matlockite-type BaFI (P4/nmm), S substituting for F, 1 in 8 by DFT-LDA -> total spin magnetic moment of the cell 0.942 Bohr magnetons, maximum atom-resolved spin moment 0.262 Bohr magnetons
rhombohedral FeRuCrGe (R3m, #160), neutral Ru antisite on the Cr site, 32-atom cell by DFT (PBEsol) (remark: doubtful: the moment doesn't fit the electron count, so bands are partly filled on this k-mesh) -> total spin magnetic moment of the cell 1.4 Bohr magnetons, maximum atom-resolved spin moment 2.017 Bohr magnetons
LaOH (R-3m), neutral H vacancy, 24-atom cell by r2SCAN+D3(BJ) -> total spin magnetic moment of the cell 1 Bohr magnetons, maximum atom-resolved spin moment 0.051 Bohr magnetons
monoclinic Fe2P2O7 (C2/m, #12), Si substitutional on P, 1 in 6 by HISS -> total spin magnetic moment of the cell 25 Bohr magnetons, maximum atom-resolved spin moment 4.016 Bohr magnetons
monoclinic ZnMgSiO4 (C2/m, #12), neutral Si vacancy defect, 28-atom cell by r2SCAN meta-GGA -> total spin magnetic moment of the cell 4 Bohr magnetons, maximum atom-resolved spin moment 0.833 Bohr magnetons
t-VLaO4, Ru substitutional on vanadium, 1 in 6 by DFT (PBEsol) -> total spin magnetic moment of the cell 1 Bohr magnetons, maximum atom-resolved spin moment 0.595 Bohr magnetons
orthorhombic TiAg2K2Se4 (C222, #21), neutral Se antisite on the Ag site (site 2 of 2), 36-atom cell by DFT (PBEsol) -> total spin magnetic moment of the cell 0.999 Bohr magnetons, maximum atom-resolved spin moment 0.170 Bohr magnetons
cubic Pd7Mn (Fm-3m, #225), neutral Pd vacancy defect (next to 12 Pd), 32-atom cell by HSE06 hybrid DFT (remark: not the ground state; doubtful) -> total spin magnetic moment of the cell 28.17 Bohr magnetons
trigonal Hg2BeTe3 (P3m1, #156), neutral Te vacancy defect (site 6 of 6), 36-atom cell by DFT (PBEsol) (remark: doubtful) -> total spin magnetic moment of the cell 0.115 Bohr magnetons, maximum atom-resolved spin moment 0.020 Bohr magnetons
tetragonal CuRbO (I4/mmm, #139), Sr substitutional on Rb, 1 in 12 by EV93 (remark: doubtful: the moment doesn't fit the electron count, so bands are partly filled on this k-mesh) -> total spin magnetic moment of the cell 0.776 Bohr magnetons, maximum atom-resolved spin moment 0.025 Bohr magnetons
rhombohedral CdK4Br6 (R-3c, #167), neutral K self-interstitial, 44-atom cell by r2SCAN+D3(BJ)-ATM -> total spin magnetic moment of the cell 1 Bohr magnetons, maximum atom-resolved spin moment 0.436 Bohr magnetons
monoclinic ordered W0.2Mo0.8S1.6Se0.4 (Cm, #8), Fe substitutional on Mo (site 3 of 4), 1 in 12 by rVV10 (remark: doubtful: it relaxed to a cell whose proportions differ from the given one's by over 8%) -> total spin magnetic moment of the cell 2 Bohr magnetons, maximum atom-resolved spin moment 1.317 Bohr magnetons
rhombohedral BiRb3F6 (R3, #146), neutral Rb vacancy defect (site 3 of 3), 30-atom cell by r2SCAN meta-GGA -> total spin magnetic moment of the cell 1 Bohr magnetons, maximum atom-resolved spin moment 0.182 Bohr magnetons
monoclinic WHfBaN4 (P21/m, #11), Se substitutional on N (site 1 of 3), 1 in 16 by TASK -> total spin magnetic moment of the cell 0.998 Bohr magnetons, maximum atom-resolved spin moment 0.514 Bohr magnetons
rhombohedral SnAl2CdO6 (R3, #146), neutral Sn vacancy defect, 40-atom cell by r2SCAN meta-GGA -> total spin magnetic moment of the cell 4 Bohr magnetons, maximum atom-resolved spin moment 0.644 Bohr magnetons
cubic ZnO2, In substitutional on Zn, 1 in 16 by DFT-LDA -> total spin magnetic moment of the cell 1 Bohr magnetons, maximum atom-resolved spin moment 0.334 Bohr magnetons
Cs3MnO3 (P1), Sr substituting for Cs (5-fold site), 1 in 12 by DFT (PBEsol) (remark: doubtful: the moment doesn't fit the electron count, so bands are partly filled on this k-mesh) -> total spin magnetic moment of the cell 0.896 Bohr magnetons, maximum atom-resolved spin moment 2.986 Bohr magnetons
tetragonal InAgGeS4 (I-4, #82), Cl substitutional on S, 1 in 20 by DFT (PBEsol) -> total spin magnetic moment of the cell 1 Bohr magnetons, maximum atom-resolved spin moment 0.205 Bohr magnetons
Li3N (P6/mmm), O substituting for N, 1 in 8 by r2SCAN meta-GGA (remark: doubtful: the moment doesn't fit the electron count, so bands are partly filled on this k-mesh) -> total spin magnetic moment of the cell 0.704 Bohr magnetons, maximum atom-resolved spin moment 0.008 Bohr magnetons
trigonal CrLaP2O8 (P-3, #147), neutral O vacancy defect (3-fold site), 36-atom cell by mTASK -> total spin magnetic moment of the cell 9 Bohr magnetons, maximum atom-resolved spin moment 3.201 Bohr magnetons
rhombohedral AlBiO3 (R3c, #161), vanadium substitutional on Al, 25% V by PBEsol+SOC -> total spin magnetic moment of the cell 1.978 Bohr magnetons, maximum atom-resolved spin moment 1.743 Bohr magnetons, magnitude of the largest atomic orbital magnetic moment 0.008 Bohr magnetons
gahnite (Al2ZnO4), Ag substitutional on Al, 6.25% Ag by DFT (PBEsol) -> total spin magnetic moment of the cell 2 Bohr magnetons, maximum atom-resolved spin moment 0.730 Bohr magnetons
Rb3CrO8 (I-42m), Mn substituting for Cr, 1 in 4 by r2SCAN meta-GGA -> total spin magnetic moment of the cell 5 Bohr magnetons, maximum atom-resolved spin moment 2.486 Bohr magnetons
trigonal Mo2ZrO8 (P-3m1, #164), As substitutional on Mo, 16.7% As by TASK -> total spin magnetic moment of the cell 0.998 Bohr magnetons, maximum atom-resolved spin moment 0.551 Bohr magnetons
orthorhombic VMgO3 (Cmcm, #63), Mo substitutional on vanadium, 1 in 6 by BEEF-vdW -> total spin magnetic moment of the cell 5.001 Bohr magnetons, maximum atom-resolved spin moment 1.003 Bohr magnetons
rhombohedral ZrSHCl (R3m, #160), neutral Cl self-interstitial, 28-atom cell by r2SCAN+D3(BJ) (remark: doubtful: the moment doesn't fit the electron count, so bands are partly filled on this k-mesh) -> total spin magnetic moment of the cell 0.512 Bohr magnetons, maximum atom-resolved spin moment 0.102 Bohr magnetons
GdFeO3-type TiYO3, W substitutional on Ti, 1 in 8 by optPBE-vdW (remark: doubtful: the moment doesn't fit the electron count, so bands are partly filled on this k-mesh) -> total spin magnetic moment of the cell 8.96 Bohr magnetons, maximum atom-resolved spin moment 1.505 Bohr magnetons
Y3In3ZrTe8 (R-3m), Hf substituting for Y, 1 in 6 by r2SCAN meta-GGA (remark: doubtful) -> total spin magnetic moment of the cell 0.037 Bohr magnetons, maximum atom-resolved spin moment 0.023 Bohr magnetons
Ruddlesden–Popper Sr3Ti2O7 (I4/mmm), H substituting for O (site 2 of 3), 1 in 14 by r2SCAN-L (remark: doubtful: the moment doesn't fit the electron count, so bands are partly filled on this k-mesh) -> total spin magnetic moment of the cell 0.750 Bohr magnetons, maximum atom-resolved spin moment 0.194 Bohr magnetons
cotunnite HfO2, Ag substitutional on Hf, 1 in 8 by mBEEF -> total spin magnetic moment of the cell 1 Bohr magnetons, maximum atom-resolved spin moment 0.256 Bohr magnetons
monoclinic VCa2O3 (C2/m, #12), Cr substitutional on vanadium, 1 in 8 by r2SCAN+rVV10 -> total spin magnetic moment of the cell 1 Bohr magnetons, maximum atom-resolved spin moment 3.311 Bohr magnetons
rhombohedral SnMn2MgO6 (R3, #146), neutral Mn vacancy defect (site 1 of 2), 40-atom cell by r2SCAN+rVV10 -> total spin magnetic moment of the cell 25 Bohr magnetons, maximum atom-resolved spin moment 3.925 Bohr magnetons